{"formula": "loss of one Cl atom from adsorbed SiH₂Cl to the surface, forming SiH₂* and Cl*, on Si-terminated WSi₂(112) in the tetragonal phase", "xc": "harmonic transition-state theory on optB88-vdW//rev-vdW-DF2", "remark": "the same calculation in rev-vdW-DF2 missed its lab check on barriers", "log10 of the forward rate constant in s⁻¹ at 200 °C": 6.2, "log10 of the forward rate constant in s⁻¹ at 300 °C": 7.2, "log10 of the forward rate constant in s⁻¹ at 400 °C": 8.0, "log10 of the reverse reaction rate per site in s⁻¹ at unit coverages and 300 °C": 3.7}
{"formula": "dissociation of Mo(C₆H₆)(NH₂)* into Mo(C₆H₆)* and NH₂* on Mo/N-terminated β-Mo₂N(001)", "xc": "harmonic transition-state theory on optB88-vdW//rev-vdW-DF2", "remark": "the same calculation in rev-vdW-DF2 missed its lab check on barriers", "log10 of the forward rate constant in s⁻¹ at 200 °C": 5.9, "log10 of the forward rate constant in s⁻¹ at 300 °C": 7.1, "log10 of the forward rate constant in s⁻¹ at 400 °C": 8.0, "log10 of the reverse reaction rate per site in s⁻¹ at unit coverages and 300 °C": 8.8}
{"formula": "loss of one I atom from adsorbed Ti(NH)I₃ to the N/Ti-terminated TiN(100) surface, leaving Ti(NH)I₂* and I*", "xc": "harmonic transition-state theory on RPBE//rev-vdW-DF2", "log10 of the forward rate constant in s⁻¹ at 200 °C": 8.7, "log10 of the forward rate constant in s⁻¹ at 300 °C": 9.4, "log10 of the forward rate constant in s⁻¹ at 400 °C": 9.9, "log10 of the reverse reaction rate per site in s⁻¹ at unit coverages and 300 °C": 8.9}
{"formula": "C₂H₅(ads) → C₂H₄(ads) + H(ads) on the Ir(211) surface", "xc": "harmonic transition-state theory on RPBE//rev-vdW-DF2", "log10 of the forward rate constant in s⁻¹ at 200 °C": 9.9, "log10 of the forward rate constant in s⁻¹ at 300 °C": 10.4, "log10 of the forward rate constant in s⁻¹ at 400 °C": 10.9, "log10 of the reverse reaction rate per site in s⁻¹ at unit coverages and 300 °C": 4.9}
{"formula": "loss of one Cl atom from adsorbed SiClCH₃ to the Ni/Si-terminated NiSi(111) surface, leaving SiCH₃* and Cl*", "xc": "harmonic transition-state theory on RPBE//rev-vdW-DF2", "log10 of the forward rate constant in s⁻¹ at 200 °C": 7.9, "log10 of the forward rate constant in s⁻¹ at 300 °C": 8.8, "log10 of the forward rate constant in s⁻¹ at 400 °C": 9.3, "log10 of the reverse reaction rate per site in s⁻¹ at unit coverages and 300 °C": 1.7}
{"formula": "reaction Ru(EtCp)(dmpd)* → Ru(CH3C(CH)CHC(CH2)CH3)(EtCp)* + H* on Ru(0001) precovered with 3.8 NH per nm²", "case": "1.59 nm² cell, dmpd: 2,4-dimethylpentadienyl", "xc": "harmonic transition-state theory on optB88-vdW//rev-vdW-DF2", "remark": "the same calculation in rev-vdW-DF2 missed its lab check on clean surfaces' barriers; may be too fast, as any rise to the separated fragments isn't counted", "log10 of the forward rate constant in s⁻¹ at 200 °C": 6.0, "log10 of the forward rate constant in s⁻¹ at 300 °C": 7.2, "log10 of the forward rate constant in s⁻¹ at 400 °C": 8.0}
{"formula": "decomposition of adsorbed cyclo[CH₂CH₂CHCHCH] to adsorbed cyclopentadiene and adsorbed H on Mo(111)", "xc": "harmonic transition-state theory on r2SCAN+rVV10//rev-vdW-DF2", "remark": "the same calculation in rev-vdW-DF2 missed its lab check on barriers", "log10 of the forward rate constant in s⁻¹ at 200 °C": 11.7, "log10 of the forward rate constant in s⁻¹ at 300 °C": 12.0, "log10 of the forward rate constant in s⁻¹ at 400 °C": 12.2, "log10 of the reverse reaction rate per site in s⁻¹ at unit coverages and 300 °C": 7.7}
{"formula": "surface reaction CHCHCHCC_ads → CHCHCC_ads + CH_ads on Al₃Ta(110), Al termination", "xc": "harmonic transition-state theory on optB88-vdW//rev-vdW-DF2", "remark": "the same calculation in rev-vdW-DF2 missed its lab check on barriers", "log10 of the forward rate constant in s⁻¹ at 200 °C": -5.0, "log10 of the forward rate constant in s⁻¹ at 300 °C": -1.9, "log10 of the forward rate constant in s⁻¹ at 400 °C": 0.3, "log10 of the reverse reaction rate per site in s⁻¹ at unit coverages and 300 °C": 1.1}
{"formula": "H loss from Ta(NH₃)F₄* to give Ta(NH₂)F₄* and H* on the N-terminated (10-11) facet of epsilon-TaN", "xc": "harmonic transition-state theory on RPBE//rev-vdW-DF2", "log10 of the forward rate constant in s⁻¹ at 200 °C": 0.1, "log10 of the forward rate constant in s⁻¹ at 300 °C": 2.2, "log10 of the forward rate constant in s⁻¹ at 400 °C": 3.7, "log10 of the reverse reaction rate per site in s⁻¹ at unit coverages and 300 °C": -6.3}
{"formula": "the reaction C2H5* + O* → C2H4* + OH* on Rh(111)", "xc": "harmonic transition-state theory on RPBE//rev-vdW-DF2", "200 °C forward rate constant per site at unit coverages, log10(k/s⁻¹)": 0.5, "300 °C forward rate constant per site at unit coverages, log10(k/s⁻¹)": 2.6, "400 °C forward rate constant per site at unit coverages, log10(k/s⁻¹)": 4.0, "log10 of the reverse reaction rate per site in s⁻¹ at unit coverages and 300 °C": 3.3}
{"formula": "surface reaction CHNH_ads → CH_ads + NH_ads on CoSi₂(111), Si termination", "xc": "harmonic transition-state theory on optB88-vdW//rev-vdW-DF2", "remark": "the same calculation in rev-vdW-DF2 missed its lab check on barriers", "log10 of the forward rate constant in s⁻¹ at 200 °C": -0.6, "log10 of the forward rate constant in s⁻¹ at 300 °C": 1.9, "log10 of the forward rate constant in s⁻¹ at 400 °C": 3.6, "log10 of the reverse reaction rate per site in s⁻¹ at unit coverages and 300 °C": 9.3}
{"formula": "reaction Ni(EtCp)2* → Ni(cyclo[C(CHCH3)CHCHCHCH])(EtCp)* + H* on Ni-terminated δ-Ni2Si(100) (axes b < a < c)", "xc": "harmonic transition-state theory on rev-vdW-DF2", "remark": "this method missed its lab check on barriers", "log10 of the forward rate constant in s⁻¹ at 200 °C": 7.2, "log10 of the forward rate constant in s⁻¹ at 300 °C": 8.1, "log10 of the forward rate constant in s⁻¹ at 400 °C": 8.8, "log10 of the reverse reaction rate per site in s⁻¹ at unit coverages and 300 °C": -13.1, "log10 of the probability of reaction per surface impingement from the gas at 300 °C": 0.0}
{"formula": "Langmuir–Hinshelwood step cyclo[C(O)CH₂CHCHCHCHCHCH](a) + O(a) → cyclo[C(O)CHCHCHCHCHCHCH](a) + OH(a) over Cu(111)", "xc": "harmonic transition-state theory on optB88-vdW//rev-vdW-DF2", "remark": "the same calculation in rev-vdW-DF2 missed its lab check on barriers", "200 °C forward rate constant per site at unit coverages, log10(k/s⁻¹)": 6.6, "300 °C forward rate constant per site at unit coverages, log10(k/s⁻¹)": 7.8, "400 °C forward rate constant per site at unit coverages, log10(k/s⁻¹)": 8.6, "log10 of the reverse reaction rate per site in s⁻¹ at unit coverages and 300 °C": 4.3}
{"formula": "loss of one H atom from adsorbed CNH to the Al/Ir-terminated IrAl(110) surface, leaving CN* and H*", "xc": "harmonic transition-state theory on rev-vdW-DF2", "remark": "this method missed its lab check on barriers", "log10 of the forward rate constant in s⁻¹ at 200 °C": 3.5, "log10 of the forward rate constant in s⁻¹ at 300 °C": 5.0, "log10 of the forward rate constant in s⁻¹ at 400 °C": 6.0, "log10 of the reverse reaction rate per site in s⁻¹ at unit coverages and 300 °C": 4.9}
{"formula": "surface reaction CH₃NC(CH₂)N_ads → CH₂CN_ads + CH₃N_ads on RuAl(100), Al termination", "xc": "harmonic transition-state theory on r2SCAN+rVV10//rev-vdW-DF2", "remark": "the same calculation in rev-vdW-DF2 missed its lab check on barriers", "log10 of the forward rate constant in s⁻¹ at 200 °C": -2.1, "log10 of the forward rate constant in s⁻¹ at 300 °C": 0.7, "log10 of the forward rate constant in s⁻¹ at 400 °C": 2.6, "log10 of the reverse reaction rate per site in s⁻¹ at unit coverages and 300 °C": 8.2}
{"formula": "SiH₂F₂* → SiH₂F* + F* step on the Si-terminated IrSi(011) slab (axes b < a < c)", "xc": "harmonic transition-state theory on RPBE//rev-vdW-DF2", "remark": "the path may rise further; only an estimate, as no saddle converged; the reactant is unbound in this method, so this means little", "log10 of the forward rate constant in s⁻¹ at 200 °C": 3.4, "log10 of the forward rate constant in s⁻¹ at 300 °C": 4.8, "log10 of the forward rate constant in s⁻¹ at 400 °C": 5.8}
{"formula": "the reaction RuCl2* + H* → RuCl* + HCl* on Ru/Si-terminated CsCl-type RuSi(110)", "xc": "harmonic transition-state theory on r2SCAN+rVV10//rev-vdW-DF2", "remark": "the same calculation in rev-vdW-DF2 missed its lab check on barriers", "200 °C forward rate constant per site at unit coverages, log10(k/s⁻¹)": -2.7, "300 °C forward rate constant per site at unit coverages, log10(k/s⁻¹)": 0.1, "400 °C forward rate constant per site at unit coverages, log10(k/s⁻¹)": 2.1, "log10 of the reverse reaction rate per site in s⁻¹ at unit coverages and 300 °C": 10.8}
{"formula": "surface reaction CHNH_ads → CH_ads + NH_ads on Al₃Ti(110), Al termination", "xc": "harmonic transition-state theory on r2SCAN+rVV10//rev-vdW-DF2", "remark": "the same calculation in rev-vdW-DF2 missed its lab check on barriers", "log10 of the forward rate constant in s⁻¹ at 200 °C": 8.7, "log10 of the forward rate constant in s⁻¹ at 300 °C": 9.5, "log10 of the forward rate constant in s⁻¹ at 400 °C": 10.1, "log10 of the reverse reaction rate per site in s⁻¹ at unit coverages and 300 °C": -2.3}
{"formula": "TiBr₄* dissociation into TiBr₃* and Br* on Si-terminated C54 TiSi₂(111) with 8.8 Si adatoms per nm²", "case": "A = 1.36 nm²", "xc": "harmonic transition-state theory on optB88-vdW//rev-vdW-DF2", "remark": "the same calculation in rev-vdW-DF2 missed its lab check on clean surfaces' barriers; may be too fast, as any rise to the separated fragments isn't counted", "log10 of the forward rate constant in s⁻¹ at 200 °C": 9.1, "log10 of the forward rate constant in s⁻¹ at 300 °C": 9.7, "log10 of the forward rate constant in s⁻¹ at 400 °C": 10.1, "log10 of the probability of reaction per surface impingement from the gas at 300 °C": -0.6}
{"formula": "the reaction CH2CH* → CH2C* + H* on Si-terminated TaSi2(10-12)", "xc": "harmonic transition-state theory on optB88-vdW//rev-vdW-DF2", "remark": "the same calculation in rev-vdW-DF2 missed its lab check on barriers", "log10 of the forward rate constant in s⁻¹ at 200 °C": 5.7, "log10 of the forward rate constant in s⁻¹ at 300 °C": 7.0, "log10 of the forward rate constant in s⁻¹ at 400 °C": 8.0, "log10 of the reverse reaction rate per site in s⁻¹ at unit coverages and 300 °C": 5.1}
{"formula": "dissociation of adsorbed Pt(CH₂) into adsorbed Pt and CH₂ on the Si-terminated (011) surface of PtSi (lattice parameters b < a < c)", "xc": "harmonic transition-state theory on optB88-vdW//rev-vdW-DF2", "remark": "the same calculation in rev-vdW-DF2 missed its lab check on barriers; the saddle has no imaginary mode on a rigid slab", "log10 of the forward rate constant in s⁻¹ at 200 °C": 7.3, "log10 of the forward rate constant in s⁻¹ at 300 °C": 8.2, "log10 of the forward rate constant in s⁻¹ at 400 °C": 8.8, "log10 of the reverse reaction rate per site in s⁻¹ at unit coverages and 300 °C": 11.0}
{"formula": "C–F bond scission of adsorbed CF to C* and F* on W(110)", "xc": "harmonic transition-state theory on RPBE//rev-vdW-DF2", "log10 of the forward rate constant in s⁻¹ at 200 °C": 4.2, "log10 of the forward rate constant in s⁻¹ at 300 °C": 5.7, "log10 of the forward rate constant in s⁻¹ at 400 °C": 6.8, "log10 of the reverse reaction rate per site in s⁻¹ at unit coverages and 300 °C": -3.5}
{"formula": "the reaction SiBrI2* → SiBrI* + I* on Si-terminated hexagonal MoSi2(10-11)", "xc": "harmonic transition-state theory on rev-vdW-DF2", "remark": "this method missed its lab check on barriers; the surface itself rearranges", "log10 of the forward rate constant in s⁻¹ at 200 °C": 11.9, "log10 of the forward rate constant in s⁻¹ at 300 °C": 12.0, "log10 of the forward rate constant in s⁻¹ at 400 °C": 12.1, "log10 of the reverse reaction rate per site in s⁻¹ at unit coverages and 300 °C": 3.8}
{"formula": "MoF₂(a) → MoF(a) + F(a) on the Si-terminated (110) face of Mo₃Si", "xc": "harmonic transition-state theory on rev-vdW-DF2", "remark": "this method missed its lab check on barriers", "log10 of the forward rate constant in s⁻¹ at 200 °C": 11.7, "log10 of the forward rate constant in s⁻¹ at 300 °C": 11.8, "log10 of the forward rate constant in s⁻¹ at 400 °C": 11.9, "log10 of the reverse reaction rate per site in s⁻¹ at unit coverages and 300 °C": 7.5}